First-principles data

HSE06 on r2SCAN geometries gives a Ga atom (bonded to 5 O at 1.89 to 2.08 Å) in amorphous multicomponent oxide with In, Ga and Zn cations in a mole ratio of 1:4:1 (pristine, quenched model 6) (remark: such values missed their lab check; a learned potential made the glass; the sign means little, as η is near 1) a ⁷¹Ga quadrupole coupling C_Q (eQV_zz/h) of 10.7 MHz.
PBEsol ΔSCF on r2SCAN+rVV10 geometries predicts that a surface Hf atom (bonded to 5 O, and to N of the adsorbate; 0.9 Å below the adsorbate-free surface's top heavy atom) beside intact adsorbed N2 on bare monoclinic-phase HfO2 (001) substrate (at a coverage of 0.95/nm²) (remark: its lab check passed, but had no case like this; the surface is metastable, as it has a lower form; less sure for a transition metal in a compound) has a Hf 4f7/2 CLS relative to the substrate component of 0.13 eV.
LDA predicts that t-phase ZrO2 (P42/nmc) with 18.8% Ho (cation-site basis) and 4.69% compensating O vacancies (O-site basis) (fully relaxed Zr26Ho6O61 supercell, one special quasi-random structure) (remark: the same calculation in r2SCAN+rVV10 missed its lab check; the tetragonal cell is distorted, and is tetragonal only on average; nearer to cubic than to tetragonal) has an orientationally averaged static dielectric constant, clamped cell of 30.9, a lowest principal clamped static permittivity ε^S of 28.6, a median principal value of the static relative permittivity tensor, constant strain of 30.0 and a highest principal static relative permittivity at constant strain of 34.1.
r²SCAN gives Ge on Ru's site in amorphous Ru80P20 (mean over sites) (remark: not checked against measurements; a learned potential made the glass) a substitution energy relative to bulk Ge and bulk Ru of -0.42 eV.
RPBE predicts that Cu substituting for Ru at the coincidence interface of RuAl(110) with Ta-terminated WC-type TaN(0001) (one solute atom per 1.51 nm², matched at 6:10 surface cells, rotated by 24.7°, TaN strained by 1.6% and -0.5%) (remark: not checked against measurements; an idealized interface, with no sites tried inside the TaN) has a segregation energy at the most stable site, relative to a substitutional site in bulk RuAl (negative = favorable segregation) of 0.05 eV.
r²SCAN gives Cu at a Ni site of the [001] Σ5 (210) symmetric tilt grain boundary in C1 (CaF2-type) NiSi2 (replacing Ni at the grain-boundary plane, solute density 1/1.30 nm⁻²) (remark: not checked against measurements) an E_seg vs. substitutional solute in bulk NiSi2 (E_seg < 0: segregation favored) of -0.75 eV.
r2SCAN with half a core hole gives an O atom (neighbours Ga at 1.86 Å (which has 4 O), Ga at 1.86 Å (4 O), In at 2.19 Å (5 O); 3.72 Å from the defect) at an O vacancy (charge 0; the missing O was bonded to 1 In and 2 Ga; nearest metals Ga at 1.6 Å, In at 1.7 Å, Ga at 1.9 Å, Ga at 3.0 Å and Ga at 3.4 Å) in a-In-Ga-O (cation ratio In:Ga = 1:2) (broadening width 1 eV, energies corrected to reproduce the experimental peak in ZnO) (remark: not checked against measurements; a learned potential made the glass) a X-ray absorption cross-section σ at O K-edge peak 1 of 5 of 0.93 Mb, an O K-edge XAS intensity at the top of peak 2 of 5 (as a cross section) of 0.97 Mb, an O K-edge NEXAFS cross section at the 3rd of 5 maxima of 1.17 Mb, a σ_peak (O K-edge, peak 4 of 5) of 0.64 Mb and a σ_peak (O K-edge, peak 5 of 5) of 0.53 Mb.
HSE predicts that a vanadium atom occupying a Si lattice site in sinoite (Si2N2O) (charge -1, spin 1, about C1 symmetry, nucleus: Si with 1 O at 1.63 Å and 3 N at 1.67 to 1.74 Å, 3.0 Å from the atom with the most spin) (remark: the isotropic part lacks core polarization) has a smallest-magnitude principal value of the ²⁹Si hyperfine tensor of -10.1 MHz, a ²⁹Si principal hyperfine coupling constant (intermediate in magnitude) of -10.2 MHz and a largest-magnitude principal component of A(²⁹Si) of -12.6 MHz.
HSE06-D3(BJ)//r2SCAN+rVV10 predicts that the reaction HCl(g) → Cl* + H* (dissociative adsorption; Cl goes to the In adatom and H to the N rest atom) at an adatom and the nearest rest atom (bare In and bare N) on InN (000-1) surface, 2×2, In adatoms, otherwise adsorbate-free (1.30 nm² supercell) (remark: not checked against measurements) has an overall reaction energy, from the separated reactants to the product of -4.06 eV.
r2SCAN with a full core hole predicts that an O atom (of a hydroxyl; neighbours Zn at 1.97 Å (which has 5 O), Zn at 2.16 Å (4 O), In at 2.22 Å (6 O); H at 0.984 Å; 0.98 Å from the defect) at interstitial H (charge +1; as a hydroxyl; nearest metals Zn at 2.4 Å, In at 2.5 Å, Zn at 2.5 Å, Ga at 2.6 Å and Zn at 2.7 Å) in amorphous In-Ga-Zn oxide (In:Ga:Zn = 3:2:1) (1 eV broadening, energy scale calibrated to ZnO's measured peak) (remark: such values missed their lab check; a learned potential made the glass) has an E_onset (O K-edge, σ = 0.25 Mb) of 533.74 eV, a center of gravity of the O K-edge absorption from 528 to 548 eV of 539.38 eV and an O K-edge XAS peak position (only peak) of 537.8 eV.
r2SCAN+rVV10//rev-vdW-DF2 predicts that dissociation of adsorbed cyclo[C(CH3)CH2CH2CH2CH2] into cyclo[C(CH3)CH2CH2CH2CH]* and H* on Rh(100) (remark: not checked against measurements) has a ΔE_rxn (species adsorbed separately) of -0.65 eV.
RPBE on r2SCAN geometries gives one impact of a neutral 50 eV Ar atom on MgO(100) surface without adsorbates (incident along the normal, on a line that passes 0.62 Å from O at the top and 1.48 Å from Mg at the top, slab at 0 K) (remark: not checked against measurements; one trajectory, not a mean) an E_final − E_initial (relaxed slab + outgoing species at rest vs. untouched slab + free projectile) of 11.10 eV.
ωB97M-V//ωB97X-D3(BJ) predicts that the product complex of the gas-phase abstraction Co(acac)2 + NH2 → Co(CH3C(O)CHC(CH2)O)(acac) + NH3 (quintet; acac: acetylacetonate) (remark: not checked against measurements) has an enthalpy at 298 K with respect to the infinitely separated reactants of -91.3 kJ/mol.
DD-r2SCAN gives the Be-vacancy pair (Be_C–V_C) in cubic diamond (C) (ground-state configuration in each charge state) a P_min (q = 0), lowest principal value of the elastic dipole tensor P_ij (P > 0 for expansion) of -15.0 eV, a middle principal value of the elastic dipole tensor P_ij at q = 0 (positive = expands the crystal) of 9.6 eV and a largest eigenvalue of the defect force-dipole tensor at charge 0 (positive when the defect expands the lattice) of 9.6 eV.
PBEsol on HSE06 geometries predicts that the F-P pair (F_O–P_Si) in hafnon (HfSiO4) (charge -1, spin 1/2, about C1 symmetry, nucleus: F with 2 Hf at 2.06 to 2.21 Å and 1 O at 2.36 Å, part of the defect, 2.65 Å from the atom with the most spin) (remark: this charge is never the stable one) has a net unpaired spin inside the atomic Voronoi polyhedron of 0.030 electrons.
r²SCAN gives an O atom (bonded to 1 Ga and 3 Zn; 3.75 Å from the defect) at an O vacancy holding one H (charge -1; as H on metal; the missing O was bonded to 1 Ga and 3 Zn; nearest metals Zn at 1.8 Å, Zn at 1.9 Å, Ga at 2.3 Å, Zn at 2.4 Å and Zn at 3.3 Å) in a-Ga-Zn-O (cation ratio Ga:Zn = 1:2) (remark: such values missed their lab check; a learned potential made the glass; metals trap two of the electrons, and in HSE06 such forms are almost never as stable as charge +1; includes a lasting rearrangement of the glass) a ¹⁷O C_Q of 2.71 MHz and a η (EFG) of 0.62.
r2SCAN ΔSCF on r2SCAN+rVV10 geometries gives a Si atom (bonded to 2 H and 2 Cl, and to O of the surface) of intact adsorbed SiH2Cl2 on bare monoclinic-phase ZrO2 (-111) substrate (at a coverage of 0.75/nm²) (remark: not checked against measurements; at best metastable, as a reacted form is lower) a Si 2p3/2 core-level shift relative to Si bonded to 2 H and 2 Cl in gas-phase SiH2Cl2 of -1.91 eV, an initial-state Si 2p3/2 binding-energy shift vs. Si bound to 2 H and 2 Cl in SiH2Cl2(g) of -0.33 eV and a core-hole screening contribution to the Si 2p3/2 BE shift (referenced to Si with 2 H and 2 Cl bonded neighbors in SiH2Cl2 vapor) of -1.58 eV.
RPBE-D3//r2SCAN+rVV10 predicts that dicobalt hexacarbonyl tert-butylacetylene adsorbed on Si(100)-(2×1), with one F on each dimer atom (undissociated, 0.42 molecules/nm²) (remark: not checked against measurements) has an electronic adsorption energy ΔE_ads, exothermic negative of -0.53 eV.
RPBE//rev-vdW-DF2 predicts that surface Br-transfer reaction Al(N(CH3)2)3* + ZrBr4* → Al(N(CH3)2)3Br* + ZrBr3* on ZrAl3(110) (D023 structure, Al-terminated) (remark: this method puts whole depositions too far uphill) has a ΔE_rxn (species adsorbed separately) of 0.93 eV.
GGA-PBEsol predicts that the band of the symmetric C-H stretch of CH3 bonded to N (6 modes per cell) at the reacting site after the step S-H* + Hf(NMe2)4 → S-Hf(NMe2)3* + HNMe2 on germanium (100)-(2×1) surface with one SH group and one hydrogen atom per dimer and the groups lined up on one side of the row (1.3 nm² surface cell) (remark: not checked against measurements; the product may have lower forms; rough, from few k-points) has a total in-plane IR intensity per cell (both components added) of 520 km/mol.
harmonic transition-state theory on RPBE//rev-vdW-DF2 gives the reaction HfH(cyclo[CCHCHCHCH])Cp(NH)Cl* → Hf(cyclo[CCHCHCHCH])Cp(NH)Cl* + H* on Hf/N-terminated HfN(100) (remark: the saddle has no imaginary mode on a rigid slab) a log10 of the forward rate constant in s⁻¹ at 200 °C of 2.0, a log10 of the forward rate constant in s⁻¹ at 300 °C of 3.9, a log10 of the forward rate constant in s⁻¹ at 400 °C of 5.1 and a log10 k_b (s⁻¹ per site, unit coverages) at 300 °C of 7.6.
ωB97M-V//ωB97X-D3(BJ) gives TaHI4 + SiH4 → TaH2I3 + SiH3I (gas-phase ligand exchange) a κ_Eck at 100 °C for the highest-lying TS of 1, a κ_Eck at 200 °C for the highest-lying TS of 1, a κ_Eck at 300 °C for the highest-lying TS of 1 and a κ_Eck at 400 °C for the highest-lying TS of 1.
RPBE//rev-vdW-DF2 predicts that the N2H4* → 2 NH2* step on the Mo(110) surface at an EtCp precoverage of 2.3 per nm² (supercell area of 1.75 nm²) (remark: not checked against measurements) has a ΔE_rxn (species adsorbed separately) of -2.07 eV.
RPBE predicts that migration of interstitial C along the Σ5 (210) symmetric tilt grain boundary about [001] in CsCl-structured RuAl (remark: not checked against measurements) has an activation energy for migration along [001] of 0.74 eV, an activation energy for migration along [1-20] of 2.17 eV, a minimum migration barrier over directions, relative to the bulk value of -0.81 eV and a migration barrier in the easiest direction minus the bulk's, plus the segregation energy of -1.44 eV.
RPBE on r2SCAN geometries gives Fe diffusion via vacancies in Ag [Fm-3m] (Ag-site substitutional–vacancy pair, vacancy also on the Ag site) (remark: not checked against measurements) a 3D migration barrier of 0.67 eV, a highest saddle-point energy for solute jumps, relative to the most stable solute–vacancy pair of 0.67 eV and a vacancy–solute binding energy, positive for attraction of 0.02 eV.
r²SCAN gives the Si_2Ge≡Ge• dangling bond with added Cl, near the SiO2/relaxed Si0.5Ge0.5(001) interface (z = 0.9 Å into Si0.5Ge0.5, with z = 0 at interface 1) (remark: one site in one model; shallow levels aren't counted; a lower structure may be missing) a stable charge from the valence band maximum to the conduction band minimum of Si0.5Ge0.5 of 0.00 e.
optB88-vdW on rev-vdW-DF2 geometries gives an ordered monolayer of the phosphonic acid C4H11O3P (R-PO(OH)2 → RPO3* + H2, R = butyl) on bare Cu(111) surface (remark: not checked against measurements; a small difference, which magnifies errors; at one density or more, the molecules pull a cation off the surface, and may etch it) a differential reaction energy per molecule from 4.55 to 5.21 molecules/nm² (negative = favorable) of 0.1 eV.
r2SCAN + T-matrix predicts that interstitial Cr in 4H-SiC [P63mc] (4H polytype, charge +1, 1 unpaired electron) (remark: not checked against measurements; the defect's scattering is probably a little low; a charged defect's resonance can depend on the cell's size; leaves out scattering by the defect's spin or reorientation) has a lowest resonant phonon-scattering frequency, sharp or broad, from the scattering phase shifts of 9.3 THz.
optB86b-vdW on r2SCAN geometries predicts that dissolved V in MoP [P-6m2] (chemical potentials bounded by the elemental phases or spontaneous vacancy formation, competing compounds not considered) (remark: the same calculation in r2SCAN missed its lab check) has an equilibrium activation energy for diffusion by the Mo vacancy mechanism, relative to its most stable site (Mo-rich limit) of 6.18 eV and an equilibrium E_a for Mo-vacancy-assisted diffusion from the ground-state site, P-rich of 4.81 eV.
collision-limit rate theory on ωB97M-V//ωB97X-D3(BJ) gives the gas-phase reaction Ru(CH2CHCHCH2)(C6H5C2H5) + Br ⟶ Ru(cyclo[C(CH2CH2)CHCHCHCHCH])(CH2CHCHCH2) + HBr, an abstraction (PhEt: ethylbenzene) (remark: not checked against measurements; no saddle was found, and the real rate may be far lower; the pair may be trapped as a complex) a decadic logarithm of an upper limit on the reaction rate constant in cm³ per molecule per second at 100 °C in the high-pressure limit of -17.0, a decadic logarithm of an upper limit on the reaction rate constant in cm³ per molecule per second at 200 °C in the high-pressure limit of -15.0, a decadic logarithm of an upper limit on the reaction rate constant in cm³ per molecule per second at 300 °C in the high-pressure limit of -13.6 and a decadic logarithm of an upper limit on the reaction rate constant in cm³ per molecule per second at 400 °C in the high-pressure limit of -12.7.
rev-vdW-DF2 predicts that the transition state for S penetration into the Si-terminated TaSi2(10-12) surface (1.0 sulfur atoms nm⁻², on the path linking the energetically preferred shallow (≤ 2.15 Å) and deeper (2.15–4.3 Å) subsurface positions) (remark: the saddle leads to a state with a displaced host atom) has a largest shift in a host atom's position of 1.13 angstrom and an elastic energy of the host crystal of 4.30 eV.
r2SCAN ΔSCF on r2SCAN+rVV10 geometries predicts that a C atom (in C5H5Co; bonded to H, 2 C and Co; one of 5 alike) of the adsorbed product of the step O-H* + CoCp2 → O-Co(C5H5)* + CpH on hydroxylated α-Al2O3(0001) (15.3 bridging OH/nm²) (at a coverage of 0.73/nm²) (remark: its lab check passed, but had no case like this; the program warned about the relaxation's electronic state; the product may have lower forms) has a C 1s BE (vs. E_vac of the adsorbate-free surface, one-point calibration to experiment) of 288.38 eV.